Calculated properties

RhCu5 (Cmmm), +1.8% shear strain between [100] and [001]
functional: DFT-r2SCAN
electronic density of states near the Fermi level (within about 0.2 eV): 0.437 states/eV per atom
strain energy: 1.072 meV per atom
stress in shear: 1.579 GPa

L10 NiFe (#123), [001]–[100] shear strain: +1.2%
functional: DFT-PBEsol
electronic density of states near the Fermi level (within about 0.2 eV): 0.633 states/eV per atom
average band velocity magnitude at EF: 4.499 10⁵ m/s
spin polarization around the Fermi energy: -33.27 %
largest local spin magnetic moment μ_spin: 2.609 μ_B
strain energy: 0.812 meV per atom
stress in shear: 1.720 GPa
lab value: unstrained Fe0.5Ni0.5 (alloy, Fm-3m): ordered moment 2.6 μB (for Fe, neutron diffraction and magnetometry)

ZrRh₂Ag (#123)
functional: rev-vdW-DF2
electronic density of states near the Fermi level (within about 0.2 eV): 0.941 states/eV per atom
average band velocity magnitude at EF: 2.874 10⁵ m/s

V3TaRu2 (P4/mmm)
functional: SG4
electronic density of states near the Fermi level (within about 0.2 eV): 1.161 states/eV per atom

Ta2W2Al (I4/mmm)
functional: DFT-HSE06
electronic density of states near the Fermi level (within about 0.2 eV): 0.592 states/eV per atom

Nb₄Cu (#69)
functional: DFT-PBEsol
electronic density of states near the Fermi level (within about 0.2 eV): 0.892 states/eV per atom
Voigt–Reuss–Hill shear modulus: 51.64 GPa
VRH-averaged elastic modulus E: 141.3 GPa
ν (Hill average): 0.368
speed of sound (longitudinal, polycrystalline): 5.294 km s⁻¹
polycrystalline shear wave velocity: 2.419 km s⁻¹

YPdP (#194)
functional: HISS
remark: doubtful: the k-mesh, or the interpolation on it, may be too coarse
electronic density of states near the Fermi level (within about 0.2 eV): 0.239 states/eV per atom

Sn3Ge2C (I-4m2), +2% uniaxial strain along [001], other dimensions held
functional: DFT-PBEsol
electronic density of states near the Fermi level (within about 0.2 eV): 0.186 states/eV per atom
strain energy: 2.961 meV per atom
stress along the uniaxial loading direction (positive for tension): 1.959 GPa

V5Pd (Cmmm)
functional: MS-PBEl
electronic density of states near the Fermi level (within about 0.2 eV): 0.914 states/eV per atom

Ta₂W₂Mo (#107)
functional: DFT-r2SCAN
electronic density of states near the Fermi level (within about 0.2 eV): 0.493 states/eV per atom

AgCuAl2 (Pmmm)
functional: HSEsol
electronic density of states near the Fermi level (within about 0.2 eV): 0.260 states/eV per atom
average band velocity magnitude at EF: 11.34 10⁵ m/s

W2S (P4/nmm)
functional: M06-SX
electronic density of states near the Fermi level (within about 0.2 eV): 0.354 states/eV per atom

SrAg₂PbS₄ (#121), -1.5% strain applied along the [100] axis
functional: DFT-HSE06
remark: doubtful: the cells may differ in a second way, such as a distortion that only some of them made, so their differences needn't come from the stated change
electronic density of states near the Fermi level (within about 0.2 eV): 0.319 states/eV per atom
strain energy: -0.674 meV per atom
stress along the uniaxial loading direction (positive for tension): -0.947 GPa

W₂RhNi (#25)
functional: DFT-r2SCAN
electronic density of states near the Fermi level (within about 0.2 eV): 0.647 states/eV per atom
average band velocity magnitude at EF: 4.430 10⁵ m/s
Drude plasma energy ħω_p averaged over directions: 5.512 eV
bulk resistivity × MFP, directional mean: 8.645 10⁻¹⁶ Ω m²

Zr₃C (#71)
functional: DFT-r2SCAN
electronic density of states near the Fermi level (within about 0.2 eV): 0.824 states/eV per atom
average band velocity magnitude at EF: 2.979 10⁵ m/s
Drude plasma energy ħω_p averaged over directions: 3.552 eV
bulk resistivity × MFP, directional mean: 14.54 10⁻¹⁶ Ω m²

CrS (#194)
functional: BEEF-vdW
remark: not the ground state
electronic density of states near the Fermi level (within about 0.2 eV): 0.613 states/eV per atom
spin polarization around the Fermi energy: 36.42 %
largest local spin magnetic moment μ_spin: 3.489 μ_B
lab value: CrS (C2/c): ordered moment 3.4 μB (for Cr, 77 K)

MgGd₃O (#221)
functional: DFT-PBEsol
remark: not the ground state
electronic density of states near the Fermi level (within about 0.2 eV): 0.989 states/eV per atom
spin polarization around the Fermi energy: -41.93 %
Voigt–Reuss–Hill shear modulus: 41.79 GPa
VRH-averaged elastic modulus E: 104.0 GPa
elastic modulus C11: 120.7 GPa
elastic modulus C12: 41.47 GPa

SrCaCd2 (Amm2), on the lattice of SrCaAg2
functional: SCAN
electronic density of states near the Fermi level (within about 0.2 eV): 0.799 states/eV per atom
average band velocity magnitude at EF: 4.541 10⁵ m/s

BaLaZn₄ (#191)
functional: HSE12s
electronic density of states near the Fermi level (within about 0.2 eV): 0.836 states/eV per atom

YTiRu₂ (#123)
functional: DFT-HSE06
electronic density of states near the Fermi level (within about 0.2 eV): 0.354 states/eV per atom
average band velocity magnitude at EF: 7.209 10⁵ m/s

CaRhNiSn₂ (#119)
functional: DFT-HSE06
electronic density of states near the Fermi level (within about 0.2 eV): 0.523 states/eV per atom
elastic modulus C11: 93.65 GPa
elastic modulus C12: 38.64 GPa
elastic modulus C13: 90.76 GPa
elastic modulus C33: 115.2 GPa
elastic modulus C44: 17.27 GPa

Si₃CGe₂ (#119), -2.4% strain applied along the [110] axis
functional: optPBE-vdW
electronic density of states near the Fermi level (within about 0.2 eV): 0.060 states/eV per atom
strain energy: 4.256 meV per atom
stress along the uniaxial loading direction (positive for tension): -3.115 GPa

PbWF₆ (#148)
functional: BEEF-vdW
electronic density of states near the Fermi level (within about 0.2 eV): 1.870 states/eV per atom

NbCoNiAl (F-43m), at 3 GPa
functional: DFT-r2SCAN
electronic density of states near the Fermi level (within about 0.2 eV): 0.679 states/eV per atom
average band velocity magnitude at EF: 2.942 10⁵ m/s
spin polarization around the Fermi energy: -53.09 %
largest local spin magnetic moment μ_spin: 1.413 μ_B